According to HSE, a complex of F incorporated on the O sublattice and Ca incorporated on the Al sublattice in α-aluminum oxide [R$\bar{3}$c] (charge -1, spin 1/2, about C1 symmetry, nucleus: Al with 5 O at 1.81 to 2.04 Å, 2.72 Å from the atom with the most spin) (remark: this charge is never the stable one; the isotropic part lacks core polarization) has a principal ²⁷Al hyperfine value (smallest in size) of 127 MHz, a principal ²⁷Al hyperfine value (middle in size) of 127 MHz and a principal ²⁷Al hyperfine value (largest in size) of 152 MHz.